With DFT (r2SCAN), we obtain for the (010) surface of VNb2TaO8 [Imm2] (6.8 Å film) (remark: not the ground state) a density of states within about 0.2 eV of the Fermi level of 0.109 states/eV per atom, a spin polarisation near the Fermi level of -42.80 % and a largest spin moment on one atom of 2.157 μB. With DFT (r2SCAN), we obtain for an Al-for-Hg substitution (Al_Hg) (next to 4 Te) in Hg2Zn5Se2Te5 [P1, no. 1] (1/4 substitution) a substitution energy of 0.15 eV. With DFT (r2SCAN), we obtain for MnIr3Al2 [P-3m1, no. 164] an energy of formation of -0.86 eV per atom. With DFT (PBEsol), we obtain for a Te-for-Sb substitution (Te_Sb) (site 2 of 2) in a sheet of InSbSe (1/12 substitution) (remark: doubtful) a work function of 3.75 eV. With DFT (PBEsol), we obtain for a neutral As monovacancy (V_As) in Sr4As2Te [I41/amd, no. 141] (calculated in a cell of 28 atoms) (remark: doubtful) a net spin moment of the cell of 0.137 μB and a largest spin moment on one atom of 0.003 μB. Calculations on MgFeIr2 [Fm-3m] with AM05 yield a density of states within about 0.4 eV of the Fermi level of 0.600 states/eV per atom, a spin polarisation near the Fermi level of 45.22 % and a largest spin moment on one atom of 3.111 μB. Calculations on a (11-20)-oriented AgCu3Ni2Sn2 surface [R-3m, no. 166] (10.7 Å thick film) with hybrid DFT (HSE06) yield a density of states within about 0.2 eV of the Fermi level of 0.303 states/eV per atom. With WC, we obtain for a (001)-oriented rock-salt indium(III) arsenide surface [Fm-3m, no. 225] (11.3 Å thick film) (remark: doubtful) a density of states within about 0.2 eV of the Fermi level of 0.535 states/eV per atom. Calculations on a neutral Mg monovacancy (V_Mg) (next to 1 Se and 3 Te) in Mg2Cd2SeTe3 [C2, no. 5] (calculated in a cell of 32 atoms) with DFT (PBEsol) (remark: doubtful: the moment doesn't fit the electron count, so bands are partly filled on this k-mesh) yield a net spin moment of the cell of 0.613 μB and a largest spin moment on one atom of 0.098 μB. With hybrid DFT (HSE06), we obtain for a (110)-oriented M-type gadolinium tantalate surface [C2/c, no. 15] (14.4 Å thick film) a largest spin moment on one atom of 6.843 μB. With DFT (r2SCAN), we obtain for a Cu-for-Ti substitution (Cu_Ti) in Heusler TiCo2Al (25% Cu-doped) (remark: doubtful) a change in volume per atom of -1.682 %. Calculations on the (010) surface of Sr2YTaO6 [P21/c] (11.7 Å film) with DFT (PBEsol) yield a surface energy of 1.20 J/m².